DFT results

Au$_4$PbSiP$_4$ (space group Amm2); PBE; formation energy: -0.02 eV/atom